amorphous InGaZnO4 quenched at 270 K/ps, O atom (bonded to 2 In and 1 Ga; 2.73 Å from the defect) at an O vacancy (charge +2; the missing O was bonded to 1 In and 2 Ga; nearest metals Ga at 1.6 Å, Ga at 2.1 Å, In at 2.3 Å, In at 3.3 Å and Zn at 3.6 Å) by HSE06 on r2SCAN geometries (remark: such values missed their lab check; a learned potential made the glass; includes a lasting rearrangement of the glass) → ¹⁷O QCC (C_Q) 3.78 MHz